First-principles data

Os$_{2}$InZn$_{4}$Ga (space group R$\bar{3}$m, #166)
functional: PET-MAD-S 1.6 (machine-learned potential)
E$_{f}$: 0.34 eV/atom